Q: What does DFT-HSE06 give for orthorhombic Ag2SnTe3 (Fdd2, No. 43)?
A: The computed Eg is 0.21 eV.
When Ag2SnTe3 (phase not stated) is measured, the band gap is 0.08 eV (electrical).

Task: estimate the DFT-PBEsol result for Zn substituting for Cu (next to 8 Al and 2 Ru) in RuIrCu2Al8 (P422) (1 in 8).
Answer: DOS within ~0.4 eV of EF 0.446 states/eV per atom

Task: estimate the DFT-PBEsol result for the neutral gold vacancy in tetragonal Co2AuSe4 (I41/amd, No. 141) (28-atom supercell, elemental reference states).
Answer: ΔEf 0.32 eV

Task: estimate the DFT-HSE06 result for orthorhombic Zr2Ti2Fe2As3 (Amm2, No. 38).
Answer: atomic volume 15.1 Å^3/atom